Computed values

We ran rev-vdW-DF2 on the dissociation of adsorbed NH₃ into adsorbed NH₂ and H on O-precovered Mo(110) (8.0 O atoms per nm²) (periodic surface cell of 1.12 square nanometres) (remark: not checked against measurements) and found that its reaction energy for separately adsorbed reactants and products is -0.33 eV.

We ran r2SCAN+rVV10 on AlMe2Cl adsorbed on bare Si0.5Ge0.5(100), with buckled dimers (p(2×2)) (molecular adsorption, coverage 0.82 nm⁻²) (remark: one random arrangement of the alloy; at best metastable, as a reacted form is lower in r2SCAN+rVV10) and found that its net atoms-in-molecules (Bader) charge on the adsorbate is -0.05 e and its E_vac(after adsorption) − E_vac(before adsorption) is -0.08 eV.

We ran ωB97M-V//r2SCAN+rVV10 on the reaction C5H10F3OSi* + H* → C5H11F3OSi at a full inhibitor layer of (dimethylamino)dimethyl(3,3,3-trifluoropropyl)silane (bound by SiMe2(C2H4CF3)(NMe2) + H* → SiC5H10F3* + C2H7N; 0.7 per nm²) on methylated amorphous SiO2 (a model of SiOCH), with 2.8 Si-CH3 and 1.4 OH per nm² (1.45 nm² cell) (remark: r2SCAN+rVV10 missed its lab check on layers' densities and losses; a higher saddle may lie on the way; from a constrained structure, not a true saddle; one patch of a glass that a learned potential made; the saddle may be that of another motion; the slab may have a lower form) and found that its ΔE‡ is 6.08 eV.

We ran PBE0-D3(BJ) on r2SCAN+rVV10 geometries on one Kr atom in amorphous SiCN:H dielectric whose H atomic fraction is 21% (represented by Si₄₆N₃₂C₂₆H₂₈) (bottleneck ring of one model cell (11 Si, 5 C, 6 N), center-to-nearest-atom distance 1.73 Å in the undisturbed glass, minimum contact distance 2.34 Å (Kr···H)) (remark: not checked against measurements; the glass is a bond-switching model) and found that its overall permeation barrier along the optimal minimum-energy path (MEP) through the glass, referenced to the isolated gas species is 1.01 eV.